Simulation summary

Calculations on Sr2HfSnO6 [P4/mmm] (3 GPa) with DFT-LDA yield a change in volume of -1.567 %.

Calculations on ordered AgGa0.5Al0.5S2 [I-4] with MACE-MPA-0 (machine-learned potential) yield an elastic constant C44 of 27.28 GPa, a Poisson's ratio (Hill average) of 0.355, a longitudinal speed of sound in a polycrystal of 4.465 km/s, a transverse speed of sound in a polycrystal of 2.118 km/s and an elastic Debye temperature of 253.2 K.

With DFT (PBEsol), we obtain for a sheet of GeSb2Te4 (remark: doubtful) an ionization potential of 4.2 eV.

With DFT (PBEsol), we obtain for V3CrO8 [Cmmm] a net magnetic moment of 0.4 μB per atom.

With r2SCAN meta-GGA, we obtain for K2Fe2Ta4O13 [C2/m] a largest spin moment on one atom of 3.640 μB.

With r2SCAN+rVV10, we obtain for MgSn3O4 [P4mm] a volume of 17 Å³ per atom.

Calculations on Hf9WCr3P [P63/mmc] with DFT (PBE) yield a volume of 19 Å³ per atom.

Calculations on MnFeNi6 [Fm-3m] with r2SCAN meta-GGA yield an elastic constant C44 of 150.5 GPa, a largest spin moment on one atom of 3.522 μB, a Poisson's ratio (Hill average) of 0.275, a longitudinal speed of sound in a polycrystal of 6.267 km/s, a transverse speed of sound in a polycrystal of 3.489 km/s and an elastic Debye temperature of 520.0 K.

With optB88-vdW, we obtain for hexagonal-diamond Ge [P63/mmc] (4.5 GPa) a lowest optical phonon at the zone centre (negative if imaginary) of 43.20 cm⁻¹.

With DFT-LDA, we obtain for α-GaPO4 [P3121] (at 4 GPa) a change in volume of -8.136 %.

With DFT (PBEsol), we obtain for chalcopyrite BeSiN2 (remark: doubtful) a hole mass (harmonic mean over directions) of 0.676 m_e.

Calculations on LuInGa2O6 [P-3m1] (at the lattice parameters of ScInGa2O6) with HSE06 hybrid DFT yield a theoretical band gap of 3.9 eV.

Calculations on MgMn4S6 [R-3] (-1.2% biaxial strain in the (0001) plane) with DFT (PBEsol) yield a lattice constant a of 5.812 Å, a lattice constant c of 16.96 Å, a density of 4.383 g/cm³, a mean distance to the nearest neighbour of 2.354 Å, a shortest distance from S to its first shell of neighbours of 2.338 Å and a longest distance from S to its first shell of neighbours of 2.476 Å.

Calculations on MgZrOs2C4 [P4mm] with PET-OMAD-S (machine-learned potential) yield a formation energy of 0.4 eV per atom.

With DFT (PBEsol), we obtain for HfWTi2O8 [P-4m2] (+3% biaxial strain parallel to (110), zero out-of-plane strain) a largest spin moment on one atom of 0.499 μB.

Calculations on GeS [F-43m] (2 GPa) with DFT (PBEsol) yield a density of states within about 0.2 eV of the Fermi level of 0.261 states/eV per atom, a mean Fermi velocity of 4.320 10⁵ m/s and an enthalpy relative to the rocksalt structure of 457.8 meV/atom.